{"compound": "Si3Se2O4", "space_group": "C2", "method": "MACE-MPA-0 (machine-learned potential)", "average volume per atom [Å³/atom]": 18}